DFT (r2SCAN) gives Fe3Ge2Si (P6/mmm) a formation enthalpy of -0.01 eV atom⁻¹. DFT (r2SCAN) gives α-molybdenum disilicide (I4/mmm) a formation enthalpy of -0.47 eV atom⁻¹. In experiments on it, the formation enthalpy is -31.48 kcal/mol (298 K). DFT (r2SCAN) predicts that AgF (silver fluoride) (F-43m) has a formation enthalpy of -1.00 eV atom⁻¹. In the lab, AgF (Fm-3m) shows a formation enthalpy of -204.6 kJ/mol (298 K). r2SCAN+U gives Fe2P2O7 (P21/c) a formation enthalpy of -2.23 eV atom⁻¹. DFT (PBEsol) gives GeLaTi (P4/nmm) a formation enthalpy of -0.64 eV atom⁻¹. DFT (r2SCAN) predicts that CeCrGe3 (P63/mmc) has a formation enthalpy of -0.47 eV atom⁻¹. rev-vdW-DF2 gives Bi3InS6 (P21/m) a formation enthalpy of -0.45 eV atom⁻¹. DFT (r2SCAN) predicts that BeGaTa (P63/mmc) has a formation enthalpy of -0.20 eV atom⁻¹. DFT (r2SCAN) predicts that GePdTi (Pnma) has a formation enthalpy of -0.73 eV atom⁻¹. r2SCAN+U gives MnTiO3 (manganese titanate) (R3c) a formation enthalpy of -2.80 eV atom⁻¹. When MnTiO3 (R-3) is measured, the formation enthalpy is -1355.6 kJ/mol (298 K). DFT (r2SCAN) predicts that AsN3Th3 (R-3) has a formation enthalpy of -1.82 eV atom⁻¹. DFT (r2SCAN) gives AlCu2InS4 (I-4) a formation enthalpy of -0.80 eV atom⁻¹.